compound; space group; system; theory; remark; quadrupole coupling constant C_Q(²⁷Al) [MHz]; atomic spin population (Voronoi partitioning) [electrons]
α-Al₂O₃; R-3c; Si(Al) center, charge 0, spin 1/2, about C3 symmetry, nucleus: Al with 6 O at 1.84 to 1.98 Å, 3.37 Å from the atom with the most spin, mean of 3 alike; DD-PBE0 on HSE06 geometries; this charge is never the stable one; 2.67; 0.004
Al1 N1; -; B(Al)-V(Al) complex, charge 0, spin 3/2, about C1 symmetry, nucleus: Al with 4 N at 1.87 to 1.93 Å, 1.93 Å from the atom with the most spin; DD-PBE0 on HSE06 geometries; -; 4.56; -0.002